{"compound": "EuBiW2O9", "space_group": "Pnma", "method": "LDA", "formation energy [eV/atom]": -2.5}
{"compound": "cubic Ag3PO4", "method": "HSEsol", "formation energy [eV/atom]": -1.2, "experiment": "formation enthalpy = -1005 kJ/mol (298 K)"}